Calculated properties

## H_i defect in amorphous In-Sn oxide, cation ratio In:Sn = 9:1, 153-atom supercell, sample 6, E_F at the CBM, referenced to ½H2
r2SCAN meta-GGA results
remark: a learned potential made the glass; not checked against measurements; the trap may ionise in a larger cell; includes a lasting rearrangement of the glass
formation energy E_f at the most favorable site for OH with two neighboring trapped electrons at charge -1: 0.47 eV

## Sr,Nb co-doped antipolar orthorhombic Pbca ZrO2 with 3.12% Sr and 6.25% Nb on the cation sites, zero external stress, random alloy modelled by one Zr29Nb2SrO64 SQS
r2SCAN+rVV10 results
effective coordination number of oxygen: 3.4
average bond length l_av of O: 2.140 angstrom

## bond-breaking step that turns adsorbed CH3CH(CH2)N into adsorbed CH3CH(CH)N plus hydrogen adatom on Co/Si-terminated CoSi2(110)
harmonic transition-state theory on RPBE//rev-vdW-DF2 results
log10 of the forward rate constant in s⁻¹ at 200 °C: 8.9
log10 of the forward rate constant in s⁻¹ at 300 °C: 9.7
log10 of the forward rate constant in s⁻¹ at 400 °C: 10.2
log10 k_b (s⁻¹ per site, unit coverages) at 300 °C: 10.2

## reaction Al(CH3)2(Cp)* → Al(CH3)(Cp)* + CH3* on Al-terminated NiAl(100)
harmonic transition-state theory on rev-vdW-DF2 results
remark: this method missed its lab check on barriers
log10 of the reactive sticking probability at 300 °C: 0.0

## rhombohedral Bi2Se3 (space group R-3m, rhombohedral), magnesium interstitial defect
r2SCAN+rVV10 with HSE06 band edges + a hydrogenic model with r2SCAN's band mass results
remark: a lower state may be missing; spin-orbit coupling matters here, and is left out; this method missed its lab check
charge-state transition level (2+/+) referenced to the VBM: 0.80 eV
charge-state transition level (2+/+) under the CBM: 0.00 eV
charge-state transition level (+/0) referenced to the VBM: 0.81 eV
charge-state transition level (+/0) under the CBM: 0.00 eV

## layer-doped Pca21 HfO2 (Y cation fraction 6.25%, adjacent cation planes parallel to the ab plane filled in succession, charge compensated by vacancies on 1.56% of the O sublattice), mechanically free Hf30Y2O63 cell, single-domain switching, spacer layers turning polar and polar layers nonpolar
r2SCAN+rVV10 results
remark: another path to the same state is lower
average volume per cation in the transition-state structure: 35.53 Å³
calculated band gap (at the transition state): 4.1 eV

## hydrolytic Si–N scission by the acid H3O⁺(aq) in a Si(NH2)3-NH2 cluster representing silicon nitride, associative attack at 1 molar etchant, with 6 more water molecules included explicitly
ωB97M-V/SMD//B3LYP-D4 results
remark: this method missed its lab check; in ωB97M-V/SMD it lies below a neighboring minimum, so is no barrier from that side
ΔG of TS2 vs. separated reactants (H transfer, 25 °C): -19.6 kJ/mol
free energy of the third transition state (2 hydrogen transfers) relative to the isolated reactants at 25 °C: -16.8 kJ/mol

## reaction Si(OH)3-OSi(CH3)3 + HF2⁻ (aqueous Si–O cleavage, cluster model for silylated oxides or low-k films), associative attack at 1 molar etchant, with 3 more water molecules included explicitly
PBE0-D3(BJ)/SMD//B3LYP-D4 results
remark: this method missed its lab check; the change with temperature is unreliable
lg(k/s⁻¹) per bond from Eyring theory at 80 °C and c(etchant) = 1 mol/L: -2.0

## beta-Ga2O3 (space group C2/m), Fe on Ga's site next to S on O's site, charge +2, spin 5/2, on the O site with 3 Ga at a mean 1.91 Å and the Ga site with 6 O at a mean 2.00 Å, about C1 symmetry, nucleus: O with 2 Ga at 1.84 to 1.96 Å and 1 Fe at 1.94 Å, 1.94 Å from the atom with the most spin
HSE06 hybrid DFT results
¹⁷O isotropic hyperfine coupling constant: -14.0 MHz
anisotropic ¹⁷O hyperfine coupling constant b (A∥ = a + 2b): -2.48 MHz
C_Q(¹⁷O): 4.54 MHz
asymmetry parameter of the electric-field-gradient (EFG) tensor: 0.70
spin-up minus spin-down electron count in the atom's Voronoi cell: 0.145 electrons
s-projected spin magnetization within the atom's PAW sphere: 0.009 electrons

## ZB GaAs, gallium-site platinum, charge +1, spin 1, about Cs symmetry, nucleus: As with 4 Ga at 2.45 to 2.46 Å, 6.16 Å from the atom with the most spin, mean of 2 alike
r2SCAN on HSE06 geometries results
remark: the ground state is unsure; sensitive to the k-mesh; the isotropic part lacks core polarization; in a test radical the isotropic part was over 25% off the all-electron value
⁷⁵As isotropic hfcc: 22.7 MHz
axial component T of the As-75 hyperfine tensor (A∥ = a_iso + 2T): 4.91 MHz

## amorphous In-Ga-Zn oxide (In:Ga:Zn = 1:3:6), Ga atom (neighbours O at 1.82, 1.88, 1.89 and 1.89 Å; nearest metal Ga at 3.02 Å; 2.87 Å from the defect) at interstitial H (charge +1; as a hydroxyl; nearest metals Ga at 2.4 Å, Ga at 2.5 Å, Zn at 2.6 Å, Zn at 2.7 Å and Ga at 2.9 Å)
r2SCAN ΔSCF results
remark: not checked against measurements; a learned potential made the glass; without the cell's charged background, about 0.2 eV higher per unit of positive charge
Ga 2p binding energy relative to the average for gallium in the defect-free film: 0.22 eV

## C (space group Fd-3m, cubic), H interstitial at the Lomer dislocation, Burgers vector 1/2⟨110⟩, line along ⟨110⟩, glide plane (001), core structure: 5/7 ring, one defect per 10.1 Å of line
r2SCAN meta-GGA results
remark: not checked against measurements; the crystal between the cell's cores is strongly sheared
charge transition level ε(+1/0) at the dislocation core, relative to the bulk VBM: 0.27 eV
charge transition level ε(0/-1) at the dislocation core, relative to the bulk VBM: 2.51 eV
ε(+1/0) − E_VBM in the bulk: 1.00 eV
ε(0/-1) − E_VBM in the bulk: 3.39 eV

## amorphous Ga-Zn oxide (Ga:Zn = 1:5), H atom (of a hydroxyl; nearest O at 0.968 and 3.02 Å; its O has Zn at 2.02 Å (which has 4 O), Zn at 2.10 Å (4 O), Zn at 2.10 Å (4 O)) at an O vacancy holding two H (charge +2; as one H on metal and a hydroxyl; the missing O was bonded to 1 Ga and 3 Zn; nearest metals Ga at 1.8 Å, Zn at 1.9 Å, Zn at 2.5 Å, Ga at 3.2 Å and Zn at 3.2 Å)
LAK on r2SCAN geometries results
remark: such values missed their lab check, which had only other elements; a learned potential made the glass
²H quadrupole coupling constant C_Q: 0.302 MHz
EFG tensor asymmetry: 0.02

## the aqueous equilibrium [Zr(OH)2(H2O)6]²⁺ + C2H4O2 ⇌ [Zr(C2H3O2)(OH)(H2O)5]²⁺ + 2 H2O, ligand, in any protonation state: acetate
ωB97M-V/C-PCM//B3LYP-D4 with no outer waters results
remark: not checked against measurements, and ωB97M-V/SMD's mean absolute error on binding constants is 9.3 log units
log K value for the reaction at 25 °C: 4.7

## clean (100) surface of copper, Xe atom (bonded to Cu of the surface) of reacted XeF2 (split into Xe (on Cu) and 2 × F (on Cu)), adsorbed at an areal density of 0.99/nm²
r2SCAN ΔSCF on r2SCAN+rVV10 geometries results
remark: not checked against measurements; other products may be lower
Xe 3d5/2 BE shift from Xe with 2 bonded F neighbors in XeF2 vapor (WF of the adsorbate-free surface added): -4.86 eV
xenon 3d5/2 chemical shift (initial-state part, relative to xenon bonded to 2 F in XeF2 vapour, after adding the work function of the surface without adsorbates): -2.75 eV
final-state (FS) term of the Xe 3d5/2 CLS (ref. Xe bound to 2 F in XeF2 gas, adsorbate-free surface WF added): -2.11 eV

## first transition state in the aqueous cleavage of the Si-O bond of Si(OSiH3)2(OH)-OH (a cluster model of SiO2) by two HF, 3 further explicit waters, etchant at 1 mol/L, its parts already together, associative path; at this point: Si-F forms and H transfer
ωB97M-V/SMD//B3LYP-D4 results
Wiberg bond index of the Si–O bond to the leaving group: 0.75
IAO-derived charge of the silicon center: 1.90 e
leaving-oxygen IAO charge: -0.90 e
Wiberg bond index (WBI) for the incipient Si–F bond: 0.24

## elementary step Ir(acac)(CO)2(ads) → Ir(CO)2(ads) + acac(ads) on NH-precovered Ir(211) (7.7 NH/nm²), 1.82 nm² cell, acac: acetylacetonate
rev-vdW-DF2 results
remark: this method missed its lab check on clean surfaces' barriers
apparent activation energy relative to the gas-phase reactant: -1.86 eV
ΔE_a,app (covered − clean), with gas-phase reference states: 2.44 eV

## 4H-SiC (space group P63mc, hexagonal), carbon vacancy next to carbon-site phosphorus, h-site C next to h-site C, N↑ − N↓ equivalent to 1 μB with defect charge 0 and 0 μB with defect charge -1
HISS results
remark: one charge is never the lowest (negative U); this method missed its lab check
charge-state transition level (0/-) referenced to the VBM: 2.50 eV
charge-state transition level (0/-) under the CBM: 1.19 eV

## amorphous In-Ga oxide (In:Ga = 3:1), In atom (bonded to 6 O; 3.74 Å from the defect) at interstitial H (charge -1; as H on metal; nearest metals In at 1.8 Å, Ga at 2.1 Å, In at 2.7 Å, In at 2.9 Å and In at 3.3 Å)
r2SCAN meta-GGA results
remark: such values missed their lab check, which had only other elements; a learned potential made the glass; usually not the lowest form at this charge; the sign means little, as η is near 1
QCC C_Q for In-115: -114 MHz
EFG tensor asymmetry: 1

## adsorbate-free Si(100) with tilted dimers in a p(2×2) arrangement, band of the N-C stretch of CH3 bonded to N (mixed with the N-C stretch of CH2 bonded to C and N; rock of CH3 bonded to N; the higher in wavenumber of 2 such; one mode per cell) at the reacting site after the step Hf(NEtMe)4 → Hf(NEtMe)3* + NEtMe*, cell area 1.2 nm²
r2SCAN+rVV10 results
remark: the product may have lower forms
harmonic frequency: 1167 cm⁻¹

## gas-phase ligand-exchange reaction Co(CH2CHCH2)(CO)3 + Al(CH3)3 → Co(CH3)(CO)3 + Al(CH2CHCH2)(CH3)2
PBE0-D3(BJ) on a saddle from the learned potential OrbMol-v2 results
remark: not checked against measurements; DFT didn't confirm this saddle
transition-state energy without ZPE or thermal corrections vs. the free reactants (singlet route, step 1 of 2): 50.6 kJ/mol

## InAl3P4 (space group P-43m), Li on In's site, an ordered alloy
r2SCAN meta-GGA results
remark: this charge state isn't settled
Li–P nearest-neighbour bond length for charge 0: 2.39 angstrom
Δr(Li) from the lattice site, q = 0: 0.06 angstrom

## an extra Bi atom in amorphous Ni55W45, relaxed from the largest voids, mean over sites
PBEsol on r2SCAN geometries results
remark: not checked against measurements; a learned potential made the glass; other atoms move most in some hops
solution energy at the easiest hop's saddle against bulk Bi: 3.97 eV

## the reaction Rh(CH2CHCH2)(CO)2* + H* → Rh(CO)2* + CH3CHCH2* on Rh(100)
harmonic transition-state theory on RPBE//rev-vdW-DF2 results
remark: the saddle is only one stage's, and another may be higher; DFT didn't follow the whole path
log₁₀(k_1/s⁻¹), forward step, per site with θ = 1 for each adsorbed reactant, T = 200 °C: 6.2
log₁₀(k_1/s⁻¹), forward step, per site with θ = 1 for each adsorbed reactant, T = 300 °C: 7.5
log₁₀(k_1/s⁻¹), forward step, per site with θ = 1 for each adsorbed reactant, T = 400 °C: 8.4
log10 k_b (s⁻¹ per site, unit coverages) at 300 °C: 5.3

## Mo diffusion along the coincidence interface of Ru(0001) with O-terminated α-quartz SiO2(0001), domain-matched at 13:4 surface unit cells, 13.9° twist, SiO2 carrying strains of -0.9% and -0.9%
RPBE results
remark: the same calculation in r2SCAN missed its lab check; an idealized interface; a lower path may exist
Q ∥ [2-1-10] (incl. any defect formation): 3.02 eV
Q ∥ [01-10] (incl. any defect formation): 3.02 eV

## amorphous In-Ga-O with In:Ga = 1:1, Ga atom (neighbours O at 1.82, 1.85 and 1.91 Å; H at 1.60 Å; nearest metal In at 2.94 Å; 1.6 Å from the defect) at an O vacancy holding one H (charge 0; as H on metal; the missing O was bonded to 1 In and 2 Ga; nearest metals Ga at 2.0 Å, Ga at 2.3 Å, In at 2.4 Å, In at 2.7 Å and In at 3.5 Å)
HSE06 on r2SCAN geometries results
remark: a learned potential made the glass; this form is never the stable one in HSE06
s-projected atomic spin population (PAW sphere): 0.007 electrons
p-projected spin density integrated over the atomic PAW sphere: 0.010 electrons
d contribution to the atomic spin moment inside the PAW sphere: 0.002 electrons

## bare α-quartz SiO2(0001), closed by siloxane bridges, etch step (*O)3SiF + HF(g) + HF(g) → (*O)2SiF2 + *OH + HF(g) (HF breaking the Si-O back bond, with a second HF as the proton's relay; once the site has reacted with 1 HF), 1.44 nm² cell
transition-state theory on HSE06-D3(BJ)//r2SCAN+rVV10 results
remark: r2SCAN+rVV10 missed its lab check on barriers; the products lie above the transition state
common logarithm of the rate coefficient in s⁻¹ for crossing the barrier from the adsorbed state at 25 °C: -1.7
common logarithm of the rate coefficient in s⁻¹ for crossing the barrier from the adsorbed state at 250 °C: 3.7
common logarithm of the rate coefficient in s⁻¹ for crossing the barrier from the adsorbed state at 600 °C: 6.6

## h-BN (space group P63/mmc, hexagonal), hydrogen interstitial defect next to boron-site magnesium, at the measured lattice, charge +1, spin 1/2, about C1 symmetry, nucleus: Mg with 4 N at 1.96 to 2.12 Å and 1 H at 2.12 Å, part of the defect, 2.0 Å from the atom with the most spin
HSE06 hybrid DFT results
remark: the isotropic part lacks core polarization
principal value of A(²⁵Mg) with the lowest magnitude: 7.09 MHz
²⁵Mg A-tensor eigenvalue ranked second by absolute value: 8.68 MHz
magnesium-25 hyperfine interaction along the principal axis of strongest coupling: 9.00 MHz

## non-crystalline In–Ga–Zn oxide with [In]:[Ga]:[Zn] = 3:1:2, O atom (bonded to 1 In, 1 Ga and 2 Zn; 2.70 Å from the defect) at interstitial H (charge -1; as a hydroxyl; nearest metals Ga at 2.3 Å, Zn at 2.5 Å, In at 2.6 Å, In at 2.8 Å and Zn at 2.8 Å)
r2SCAN meta-GGA results
remark: such values missed their lab check; a learned potential made the glass; it may ionize in a larger cell; metals trap two of the electrons, and in HSE06 such forms are almost never as stable as charge +1
¹⁷O quadrupole coupling C_Q (eQV_zz/h): -2.69 MHz
EFG tensor asymmetry: 0.66

## clean m-ZrO2(-111), S atom (in ClOS; bonded to O and Cl, and to O of the surface) of reacted SOCl2 (split into ClOS (on O and Zr) and Cl (on Zr)), adsorbed at an areal density of 0.75/nm²
r2SCAN ΔSCF on r2SCAN+rVV10 geometries results
remark: its lab check passed, but had no case like this; other products may be lower; less sure, as electrons probably drifted into a level that the hole pulls down
BE(S 2p3/2) relative to E_vac of the surface prior to adsorption (single-line experimental calibration): 172.44 eV

## wurtzite CdS (P6₃mc) containing 1.2×10²¹ cm⁻³ of In on the Cd site (6.25% substitution), periodic doping, neutral charge state, lattice vectors held at pristine r2SCAN+rVV10 values, SOC off
TASK on r2SCAN geometries results
remark: not checked against measurements; its carriers are neither clearly free nor bound
mean energy of the majority-spin In s level in the conduction band (above the valence band edge): 3.27 eV
bottom of the majority-spin In s level in the conduction band (above the valence band edge): 2.53 eV
top of the majority-spin In s level in the conduction band (above the valence band edge): 3.57 eV
filling of the majority-spin In s level in the conduction band: 70 %
share on In of the majority-spin In s level in the conduction band: 35 %

## amorphous In-Ga-Zn oxide (In:Ga:Zn = 4:1:1), Ga atom (bonded to 5 O; 3.26 Å from the defect) at an O vacancy holding one H (charge +1; as H on metal; the missing O was bonded to 3 In and 1 Zn; nearest metals In at 2.2 Å, In at 2.3 Å, Zn at 2.5 Å, In at 2.6 Å and Ga at 3.3 Å)
HSE06 on r2SCAN geometries results
remark: such values missed their lab check; a learned potential made the glass; the sign means little, as η is near 1
⁷¹Ga quadrupolar coupling constant C_Q: -16.4 MHz